DFT results

CsTaS3 (space group P63/mmc, No. 194) by r²SCAN+rVV10 => theoretical density 5.04 g/cm^3, signed distance to the hull of all other phases (positive above) 35 meV per atom, crystal binding energy relative to isolated atoms 5.01 eV per atom, total DOS at the Fermi energy 0.24 per eV per atom
copper indium selenophosphate (space group P-31c, No. 163) by r2SCAN meta-GGA => theoretical density 4.81 g/cm^3, signed distance to the hull of all other phases (positive above) 15 meV per atom, crystal binding energy relative to isolated atoms 3.12 eV per atom